Computed values

With PBEsol+SOC, we obtain for ZrRhCoAl intermetallic [F4̄3m] (remark: not the ground state) a DOS near EF (about ±0.2 eV) of 0.548 states/eV per atom, a maximum site-projected spin moment of 0.759 μ_B and a largest absolute orbital contribution to an atom's magnetic moment of 0.027 μ_B.
Calculations on A15 Nb3Si [Pm-3n] with mBEEF yield a DOS near EF (about ±0.2 eV) of 1.260 states/eV per atom.
With r2SCAN, we obtain for ZrGe [Cmcm] a DOS near EF (about ±0.2 eV) of 0.334 states/eV per atom, an average Fermi velocity of 4.314 10⁵ m/s, a polycrystalline shear modulus in the Voigt-Reuss-Hill approximation of 70.40 GPa, a polycrystalline Young's modulus (Hill) of 179.0 GPa, an isotropic Poisson ratio (VRH) of 0.271 and an isotropic aggregate VP of 5.562 km s⁻¹.
Calculations on Co₅IrNi₃ intermetallic [P31m] with PBEsol yield a DOS near EF (about ±0.2 eV) of 1.209 states/eV per atom, a spin polarisation near the Fermi level of -36.63 % and a maximum site-projected spin moment of 1.725 μ_B.
With vdW-DF3-opt1, we obtain for YIr₂Al₃ intermetallic [P6/mmm] a DOS near EF (about ±0.2 eV) of 0.549 states/eV per atom.
With HSE06, we obtain for W₂V₃ intermetallic [Fmmm] a DOS near EF (about ±0.2 eV) of 0.754 states/eV per atom.
Calculations on the calcium zinc germanide CaZnGe [P4/nmm] with SCAN+rVV10 yield a DOS near EF (about ±0.2 eV) of 0.142 states/eV per atom.
Calculations on Ta3NbRe2 [P4/mmm] with LDA yield a DOS near EF (about ±0.2 eV) of 0.403 states/eV per atom.